First-principles data

PdCu3N (space group No. 221), substitutional Pb impurity at the Pd site (Pb_{Pd}), substitution level 1/8 by rev-vdW-DF2 (remark: doubtful: it includes the strain energy of another functional's geometry) -> substitution energy 2.08 eV
CrRh3 (space group P63/mmc), (0001) surface, 6.3 Å film by r2SCAN meta-GGA (remark: doubtful) -> surface energy 2.14 J/m²
ordered Sn1.5Si5.5C (space group No. 156), substitutional Ge impurity at the Sn site (Ge_{Sn}) (site 1 of 3), substitution level 1/9 by DFT (PBEsol) -> substitution energy -0.82 eV
HfNb5C3N3 (space group No. 156), neutral C vacancy (V_{C}) (site 3 of 3), 48-atom supercell, referenced to the pure elements by DFT (PBEsol) -> defect formation energy 1.06 eV
Ag2O3 (space group No. 43), substitutional In impurity at the Ag site (In_{Ag}), substitution level 1/12 by HSE06 hybrid DFT -> calculated widest gap near the Fermi level 1.582 eV, calculated gap between filled and empty levels 1.582 eV
Cu11Al (space group P-62m) by SevenNet-0 (machine-learned potential) (remark: without LO-TO splitting) -> top optical phonon 288 cm⁻¹
Ni7Zn3 (space group C2/m), (110) surface, 10.3 Å film by optB88-vdW (remark: doubtful: it includes the strain energy of another functional's geometry) -> surface energy 2.60 J/m²
TaPtCuZn (space group F-43m), Ni substituting for Pt, 1 in 8 by r²SCAN+rVV10 -> density of states within about 0.4 eV of the Fermi level 0.369 states/eV per atom